First-principles data

Within DD-PBE0 on HSE06 geometries, Al on Hf's site next to interstitial H in HfO2 in Pca21 (charge -1, spin 1/2, about C1 symmetry, nucleus: H with 1 O at 0.98 Å and 1 Hf at 2.38 Å, part of the defect, 2.74 Å from the atom with the most spin) (remark: this charge is never the stable one; the electron may be partly the host's own) is found to have an isotropic component of the ¹H hyperfine tensor of 20.1 MHz, an electron–nuclear dipolar coupling A_dip of ¹H (A∥ = A_iso + 2A_dip) of 1.59 MHz and a local spin population from Voronoi analysis of 0.010 electrons.